DFT results

* KNaH2 (space group P4/mmm): PBEsol+D3 bulk elastic modulus 18 GPa
* B₄Rb₄S₇Se₅ (space group #1): PET-MAD-S 1.6+D3(BJ) (machine-learned potential) bulk elastic modulus 22 GPa
* AlIn₃P₄ (space group #215): CHGNet 0.3.0 (machine-learned potential) bulk elastic modulus 42 GPa
* GaLuIn2O6 (space group R3): MACE-MPA-0+D3(BJ) (machine-learned potential) bulk elastic modulus 170 GPa
* Ag: PBE bulk elastic modulus 97 GPa; vs expt.: bulk modulus 101 GPa
* BaO₆PbSnTi (space group #44): MACE-MPA-0 (machine-learned potential) bulk elastic modulus 61 GPa
* MgN₄Sr₄Zn (space group #65): SevenNet-l3i5 (machine-learned potential) bulk elastic modulus 58 GPa
* O₄SiSn (space group #5): SevenNet-l3i5+D3(BJ) (machine-learned potential) bulk elastic modulus 19 GPa
* AsK₄PZn (space group #160): PBEsol bulk elastic modulus 19 GPa
* AuIrNi₂ (space group #47): PBE bulk elastic modulus 195 GPa
* Be₁₀HfZr (space group #191): PET-OMAD-S (machine-learned potential) bulk elastic modulus 113 GPa
* Fe2Sc3InS8 (space group R-3m): MACE-MPA-0 (machine-learned potential) bulk elastic modulus 80 GPa